Simulation summary

MgPbZn3S5 [R3m] / rSCAN / calculated Eg (direct) 1.411 eV
V₂InYO₈ [I4̄] / r2SCAN0 / calculated Eg (direct) 4.635 eV